Computed values

| formula | symmetry | case | theory | remark | result |
|---|---|---|---|---|---|
| demicheleite-(Br) (BiSBr) | - | -4.5% (100) biaxial strain, out-of-plane dimension fixed | PBE+D3(BJ) | - | lowest optical phonon at the zone centre (negative if imaginary) 36.34 cm⁻¹; mean electronic relative permittivity 9.813; long-wavelength refractive index (mean over directions) 3.133 |
| Cd₂PtLi | No. 225 | - | DFT (PBE) | without LO-TO splitting | highest zone-center phonon frequency 294 cm-1 |
| CoCl₂ | - | 2D form, isotropic in-plane strain of +2.4% | hybrid DFT (HSE06) | - | net magnetic moment 1.00 μB/atom |
| Ni₃Fe₂Mn | No. 10 | (001) in-plane biaxial strain of -1.5% | MEAM (force field) | - | volume 11.4 Å³/atom |